## isolated F atom on the clean (10-10) surface of wurtzite-phase ZnO
transition-state theory on PBEsol with r²SCAN+rVV10's prefactor results
remark: the same calculation in r2SCAN+rVV10 missed its lab check on barriers
single-path hopping rate in the second most favorable direction at 25 °C: 5.3e-17 s⁻¹
single-path hopping rate in the second most favorable direction at 100 °C: 3.7e-11 s⁻¹
single-path hopping rate in the second most favorable direction at 250 °C: 0.00017 s⁻¹
single-path hopping rate in the second most favorable direction at 400 °C: 0.86 s⁻¹

## one W adatom on the Cu(110) surface biaxially compressed by 3%
transition-state theory on r²SCAN+rVV10 results
remark: not checked against measurements; the adatom is metastable, as it's lower once it enters or rearranges the surface; the adatom is partly embedded, or the surface buckles under it
single-path hopping rate in the second most favorable direction at 25 °C: 2.4e-24 s⁻¹
single-path hopping rate in the second most favorable direction at 100 °C: 5.1e-17 s⁻¹
single-path hopping rate in the second most favorable direction at 250 °C: 1.1e-08 s⁻¹
single-path hopping rate in the second most favorable direction at 400 °C: 0.00048 s⁻¹